Computed values

Formula  Space group  Theory  Remark  Energy of formation [eV/atom]
AlCuNiW  P4mm  PET-OMat-S (machine-learned potential)  -  -0.13
MoWCo4  P-6m2  WC  doubtful: it includes the strain energy of another functional's geometry  -0.01